Computed values

- the interface of Al0.25Ga0.75N on GaN(0001): HSE06 valence-band offset (Al0.25Ga0.75N minus GaN) -0.21 eV, conduction-band offset (Al0.25Ga0.75N minus GaN) 0.30 eV
- In0.5Al0.5As/InP(001) heterojunction: HSE06 valence-band offset (In0.5Al0.5As minus InP) 0.19 eV, conduction-band offset (In0.5Al0.5As minus InP) 0.25 eV
- interface of CaF2 grown on (111) silicon: r2SCAN (remark: an idealized interface; this method failed its lab check) valence-band offset (CaF2 minus Si) -6.19 eV, conduction-band offset (CaF2 minus Si) 1.06 eV
- AlAs/GaAs(001) heterojunction: HSE06 valence-band offset (AlAs minus GaAs) -0.50 eV, conduction-band offset (AlAs minus GaAs) 0.22 eV